Simulation summary

formula	symmetry	case	functional	remark	result
a single Ni adatom on Zn(0001)	-	-	transition-state theory on r²SCAN+rVV10	this method missed its lab check on barriers; the adatom is partly embedded, or the surface buckles under it; the prefactor is assumed, and may be tenfold off; only a scale, as the barrier is under 3 kT	hopping rate per path in the easiest direction at 25 °C 2.1e+12 s⁻¹; hopping rate per path in the easiest direction at 100 °C 3.3e+12 s⁻¹; hopping rate per path in the easiest direction at 250 °C 5.9e+12 s⁻¹; hopping rate per path in the easiest direction at 400 °C 8.7e+12 s⁻¹
a-In-Ga-O (cation ratio In:Ga = 1:1)	-	O atom (bonded to 1 In and 2 Ga; to 2 In and 2 Ga without the defect; 2.48 Å from the defect) at interstitial H (charge -1; as a hydroxyl; nearest metals In at 2.5 Å, In at 2.5 Å, In at 2.6 Å, In at 2.8 Å and Ga at 3.0 Å)	DFT-r2SCAN	not checked against measurements; a learned potential made the glass; metals trap two of the electrons, and in HSE06 such forms are almost never as stable as charge +1; includes a lasting rearrangement of the glass; without the cell's charged background, about 0.2 eV higher per unit of positive charge; with the core hole its sign may differ	initial-state O 1s binding energy relative to the average for oxygen in the defect-free film 0.00 eV; O 1s binding energy shift without final-state effects, relative to the same atom in the absence of the defect -0.28 eV
beta-Ga2O3	C2/m	Ti on Ga's site next to a vacancy of Ga, in its lowest form at each charge	DFT-HSE06	the supercell may bias an open shell's anisotropy; not checked against measurements	strain derivative of the formation energy in charge state 0 under tensile biaxial strain in the (001) plane 164 meV/%; slope of defect formation energy vs. axial tensile strain, uniaxial stress in the [100] direction, q = 0 13 meV/%
bimolecular gas-phase insertion step GeH2 + Ta(CH3)3Cl2 → Ta(GeH2CH3)(CH3)2Cl2	-	-	transition-state theory with Eckart tunneling on PW6B95-D3(BJ)//ωB97X-D3(BJ)	the same calculation in ωB97M-V missed its lab check on rates; part of the path wasn't followed, so the barrier may be higher; overstated, as the saddle lies below the reactants; may be far slower at low pressure	log₁₀[k∞(100 °C)/(cm³ molec⁻¹ s⁻¹)] -11.9; log₁₀[k∞(200 °C)/(cm³ molec⁻¹ s⁻¹)] -12.3; log₁₀[k∞(300 °C)/(cm³ molec⁻¹ s⁻¹)] -12.5; log₁₀[k∞(400 °C)/(cm³ molec⁻¹ s⁻¹)] -12.6